Simulation summary

Crystal & Case & Functional & Remark & Electric quadrupole coupling constant C_Q of the O-17 nucleus [MHz] \\
\hline
amorphous indium gallium zinc oxide with an atomic ratio of In:Ga:Zn = 3:1:1 & O atom (bonded to 1 In, 1 Ga and 1 Zn; 2.38 Å from the defect) at an O vacancy holding two H (charge 0; as two H on metals; the missing O was bonded to 1 In and 3 Zn; nearest metals Zn at 1.9 Å, Zn at 2.1 Å, In at 2.1 Å, Zn at 2.8 Å and Zn at 3.3 Å) & HSE06 on r²SCAN geometries & such values missed their lab check; a learned potential made the glass & 4.36 \\